At the DFT-r2SCAN level, an O atom (bonded to 3 In and 1 Ga; 2.83 Å from the defect) at interstitial H (charge -1; as a hydroxyl; nearest metals In at 2.6 Å, In at 2.6 Å, Ga at 2.7 Å, In at 2.7 Å and Ga at 3.0 Å) in amorphous oxide with a metal composition of In:Ga:Zn = 3:2:1 (remark: not checked against measurements; a learned potential made the glass; it may ionize in a larger cell; metals trap two of the electrons, and in HSE06 such forms are almost never as stable as charge +1; without the cell's charged background, about 0.2 eV higher per unit of positive charge; with the core hole its sign may differ) shows an initial-state O 1s binding-energy shift (relative to its element's mean in the defect-free film) of -0.01 eV and an initial-state O 1s binding-energy shift (relative to the same atom without the defect) of 0.09 eV.
According to DFT-r2SCAN, an O atom (bonded to 4 In; 3.71 Å from the defect) at an O vacancy (charge 0; the missing O was bonded to 3 In and 1 Ga; nearest metals In at 1.5 Å, In at 2.4 Å, Ga at 2.5 Å, In at 2.6 Å and In at 2.8 Å) in In-Ga-O in the amorphous phase (In:Ga at. ratio 3:1) (remark: not checked against measurements; a learned potential made the glass; it may ionize in a larger cell; includes a lasting rearrangement of the glass; with the core hole its sign may differ) has an initial-state O 1s binding-energy shift (relative to its element's mean in the defect-free film) of 0.03 eV and an initial-state O 1s binding-energy shift (relative to the same atom without the defect) of -0.09 eV.